First-principles data

Si, pair made of interstitial C and substitutional Sb, charge 0, spin 1/2, about Cs symmetry, nucleus: Si with 1 C at 1.77 Å and 2 Si at 2.29 Å, with the most spin / PBEsol on HSE06 geometries / spin-up minus spin-down electron count in the atom's Voronoi cell: 0.263 electrons